DFT results

Q: What does PBEsol (partly with r2SCAN force constants) + T-matrix and Boltzmann transport give for Sb on Ga's site in ZnInGaO4 [R3m] (ordered model, charge +2, no free-carrier scattering, 1e20 defects/cm³, 300 K, relaxation-time approximation) (remark: the same calculation in r2SCAN missed its lab check on dopants that give free carriers; the defect's scattering is probably a little low; the real, disordered material conducts heat much less well)?
A: The phonon mean free path (below which 50% of the heat is carried) is 200 nm.